{"compound": "Sr2TaPt4Si3", "space_group": "P-4m2", "method": "HSE06", "calculated band gap [eV]": 0.00}